DFT results

formula & symmetry & case & method & remark & highest-frequency Γ mode without LO–TO splitting [cm^-1] \\
\hline
ordered AuGaSe$_{1.5}$Te$_{0.5}$ & C2 & - & PET-OMat-S (machine-learned potential) & without LO-TO splitting & 218 \\
GaAlP2 & R3m & - & N12 & without LO-TO splitting & 450 \\
Fe$_{4}$TiSc & F$\bar{4}$3m & - & BEEF-vdW & doubtful; without LO-TO splitting & 368 \\
TiZr$_{2}$S$_{3}$Se$_{3}$ & R3 & - & rVV10 & without LO-TO splitting & 308 \\
Al$_{9}$Nb$_{2}$Ta & Fmmm & - & PET-MAD-S 1.6 (machine-learned potential) & without LO-TO splitting & 374 \\
Pd$_{2}$Ni$_{3}$Co & P2/m & - & DFT-HSE06 & doubtful; without LO-TO splitting & 262 \\
Co$_{3}$Hf$_{5}$ & P4/mmm & - & SevenNet-0 (machine-learned potential) & without LO-TO splitting & 121 \\
Mn2PtGe & P4/mmm & -3.6% uniaxial strain along [100] & DFT-r2SCAN & doubtful; without LO-TO splitting & 258 \\
SnInSb & F$\bar{4}$3m & lattice parameters set to InSnBi values & DFT-r2SCAN & doubtful; without LO-TO splitting & 69 \\
ordered ZnSe$_{0.8}$Te$_{0.2}$ & I$\bar{4}$m2 & -2% equibiaxial strain in (100) & DFT-PBEsol & without LO-TO splitting & 238 \\
K2SrTa2O7 & I4/mmm & at 12 GPa & DFT-PBEsol & without LO-TO splitting & 849 \\
thionyl chloride & P2$_{1}$/m & - & HSE06+D3(BJ) & without LO-TO splitting & 1273 \\
V2Au & C2/m & -1.6% uniaxial strain along [001] & DFT-r2SCAN & without LO-TO splitting & 308 \\
Mg2La2Pd & I4/mmm & +3% biaxial strain in the (001) plane, other dimensions held & DFT-r2SCAN & without LO-TO splitting & 196 \\
ordered In$_{0.75}$Ga$_{0.25}$Se$_{0.5}$S$_{0.5}$ & Cm & under an applied pressure of 3 GPa & rVV10 & without LO-TO splitting & 278 \\
TiCd2 & P6/mmm & - & DFT-PBEsol & without LO-TO splitting & 187 \\
RuLiBr$_{6}$ & R$\bar{3}$ & - & DFT-PBEsol & not the ground state; doubtful; without LO-TO splitting & 266 \\
SrCo3Ga2 & P6/mmm & on the lattice of SrIr3Ga2 & PET-OMat-S (machine-learned potential) & without LO-TO splitting & 208 \\
CuSn2 & Fm-3m & on the lattice of IrSn2 & DFT-r2SCAN & without LO-TO splitting & 137 \\
AlIn$_{2}$Ca$_{3}$ & Cmmm & - & DFT-HSE06 & without LO-TO splitting & 216 \\
ordered Cd$_{0.25}$Zn$_{0.75}$O & P$\bar{4}$m2 & - & DFT-PBEsol & without LO-TO splitting & 525 \\
pyrite-type GeN$_{2}$ & - & - & DFT-r2SCAN & without LO-TO splitting & 984 \\
Mo$_{2}$VHf$_{2}$ & R$\bar{3}$m & +2.4% axial strain in the [11$\bar{2}$0] direction & DFT-PBEsol & without LO-TO splitting & 217 \\
HfSc$_{2}$Te$_{4}$ & Cmmm & - & rev-vdW-DF2 & without LO-TO splitting & 228 \\